amorphous InGaZnO_x (In/Ga/Zn molar ratio 2/1/3), Ga atom (bonded to 4 O; 2.69 Å from the defect) at interstitial H (charge -1; as a hydroxyl; nearest metals Zn at 2.3 Å, Zn at 2.4 Å, Ga at 2.7 Å, Zn at 2.9 Å and Ga at 3.0 Å) by LAK on r2SCAN geometries (remark: such values missed their lab check; a learned potential made the glass; it may ionize in a larger cell; metals trap two of the electrons, and in HSE06 such forms are almost never as stable as charge +1) => quadrupole coupling C_Q of ⁷¹Ga 18.4 MHz